Computed values

Crystal & Symmetry & Case & Functional & Remark & Result \\
\hline
CaMgGe2O6 & C2/c & - & r²SCAN & - & mean on-site force constant Φii of Ca 176 N/m; mean on-site force constant Φii of Mg 141 N/m; mean on-site force constant Φii of Ge 570 N/m; mean on-site force constant Φii of O 257 N/m \\
Ag2SnSiTe4 & Fmm2 & - & HSE06 with spin–orbit coupling & - & undoped a-axis Seebeck coefficient at 600 K -309 μV K⁻¹; undoped a-axis Seebeck coefficient at 900 K -216 μV K⁻¹; undoped b-axis Seebeck coefficient at 600 K 287 μV K⁻¹; undoped b-axis Seebeck coefficient at 900 K 182 μV K⁻¹; c-axis Seebeck coefficient αc (undoped, T = 600 K) -177 μV K⁻¹; c-axis Seebeck coefficient αc (undoped, T = 900 K) -136 μV K⁻¹ \\
yttrium silver gold sulfide Y2AgAuS4 & #187 & - & r²SCAN+rVV10 & has imaginary modes & softest phonon mode frequency (negative if unstable) -14 cm⁻¹; high-frequency edge of the phonon DOS 409 cm⁻¹ \\
lithium magnesium vanadium oxide LiMgVO4 & #63 & n-type carriers & r²SCAN with spin–orbit coupling & The electrons are so heavy that they may hop rather than move in bands, which the calculation assumes & Seebeck coefficient at 600 K and a carrier concentration of 1e+18 cm⁻³ -809 μV K⁻¹; Seebeck coefficient at 600 K and a carrier concentration of 1e+19 cm⁻³ -611 μV K⁻¹; Seebeck coefficient at 600 K and a carrier concentration of 1e+20 cm⁻³ -413 μV K⁻¹; Seebeck coefficient at 600 K and a carrier concentration of 1e+21 cm⁻³ -225 μV K⁻¹ \\